DFT results

Q: What does ωB97M-V//ωB97X-D3(BJ) give for gaseous W(SiCl3)Cl4?
A: The 2S + 1 of the lowest-energy spin state is 2.

Q: What does detailed balance with unit sticking on rev-vdW-DF2 give for NO on Rh(211) (remark: this method missed its lab check on binding energies)?
A: The common logarithm of the desorption rate coefficient k_des in s⁻¹ at 200 °C is -13.8, the common logarithm of the desorption rate coefficient k_des in s⁻¹ at 300 °C is -8.6 and the common logarithm of the desorption rate coefficient k_des in s⁻¹ at 400 °C is -4.9.